DFT results

When Br substituting for Se (next to 1 Ag, 2 Al and 1 Sn) in AgAlSnSe4 in Imma (1 in 16) is calculated with WC (remark: doubtful: it includes the strain energy of another functional's geometry), the ΔE_sub is -0.42 eV.
We ran GGA-PBEsol on Ag substituting for Ta in Ca2Ta2O7 in Fd-3m (1 in 8) and found that its ΔE_sub is 12.06 eV.
When Cd substituting for Cu in Cu2ZnSnS4 in I-42m (1 in 10) is calculated with HSE (remark: doubtful: it includes the strain energy of another functional's geometry), the ΔE_sub is 0.89 eV.
When K substituting for Na in NaAgF6 in R-3 (1 in 4) is calculated with OFR2, the ΔE_sub is -0.25 eV.
We ran HSE on Ti substituting for Nb in NbRh₂Pt in No. 123 (substitution level 1/8) and found that its ΔE_sub is -0.81 eV.
We ran r²SCAN on Mn substituting for Pt in PtZn₃ in No. 221 (substitution level 1/8) and found that its ΔE_sub is 1.25 eV.
When Se substituting for I (site 2 of 5) in CdI₂ in No. 164 (substitution level 1/30) is calculated with r²SCAN+rVV10 (remark: doubtful: it includes the strain energy of another functional's geometry), the ΔE_sub is 1.92 eV.
We ran r²SCAN on Mo substituting for Mn in MnIr7 in I4/mmm (1 in 4) and found that its ΔE_sub is -0.39 eV.